Calculations on Al2B [P-3m1] with r2SCAN+SOC yield a formation energy from the elements of 0.01 eV atom⁻¹. With HSE06, we obtain for BaRuRhP2 [I-4m2] a formation energy from the elements of -1.18 eV atom⁻¹. Calculations on Ga1 In5 N6 [No. 157] with PET-OMat-S (machine-learned potential) yield a formation energy from the elements of -0.05 eV atom⁻¹. With PBEsol, we obtain for Ni5CuAl4 [P4/mmm] a formation energy from the elements of -0.55 eV atom⁻¹. With r2SCAN+SOC, we obtain for C1 Lu4 S3 [No. 139] a formation energy from the elements of -1.83 eV atom⁻¹. Calculations on Al2 B1 La1 Pt2 [No. 123] with vdW-DF yield a formation energy from the elements of -0.70 eV atom⁻¹. With PET-MAD-S 1.6 (machine-learned potential), we obtain for Ba2 F6 Mg1 [No. 139] a formation energy from the elements of -4.11 eV atom⁻¹. Calculations on HfRhPtSi [I-4m2] with vdW-DF3-opt1 yield a formation energy from the elements of -0.82 eV atom⁻¹.